Calculated properties

r2SCAN + a Boltzmann size-effect model predicts that rock-salt TiC in Fm-3m ((111) top surface, current in that plane and perpendicular to [10-1], single crystal with fully diffuse surfaces) (remark: not checked against measurements; its bulk resistivity comes from a calculation that missed its lab check) has a 295 K resistivity of a square nanowire, 5 nm × 5 nm cross-section of 60.9 μΩ-cm, a 295 K resistivity of a square nanowire, 10 nm × 10 nm cross-section of 35.9 μΩ-cm and a 295 K resistivity of a square nanowire, 20 nm × 20 nm cross-section of 23.4 μΩ-cm.

r2SCAN + a Boltzmann size-effect model gives Pd3In in #221 ((110) single crystal, in-plane transport perpendicular to [001], fully diffuse surface scattering (p = 0)) (remark: not checked against measurements; its bulk resistivity comes from a calculation that missed its lab check) a 295 K resistivity of a square nanowire, 5 nm × 5 nm cross-section of 32.7 μΩ-cm, a 295 K resistivity of a square nanowire, 10 nm × 10 nm cross-section of 21.4 μΩ-cm and a 295 K resistivity of a square nanowire, 20 nm × 20 nm cross-section of 15.6 μΩ-cm.